At the r2SCAN+U level, monoclinic Co1 Cs2 Ni1 O4 (C2) shows a mass density of 5.18 g cm⁻³ and a decomposition energy (negative if stable) of 97 meV atom⁻¹.
According to r2SCAN+rVV10, monoclinic Na2 S1 Se2 Sn1 (Cc) has a mass density of 3.80 g cm⁻³, a decomposition energy (negative if stable) of 37 meV atom⁻¹ and an energy of cohesion of 3.30 eV/atom.
According to r2SCAN+rVV10, tetragonal Au2 Hf1 Se4 Tl2 (P42/nnm) has a mass density of 8.83 g cm⁻³, a decomposition energy (negative if stable) of 123 meV atom⁻¹ and an energy of cohesion of 3.91 eV/atom.
According to r2SCAN+rVV10, monoclinic Fe2 Na3 S4 (Cm) has a mass density of 2.62 g cm⁻³ and an energy of cohesion of 3.81 eV/atom. Experimentally, Fe2 Na3 S4 (Pnma) has a density of 2.71 g/cm³ (X-ray density, X-ray diffraction).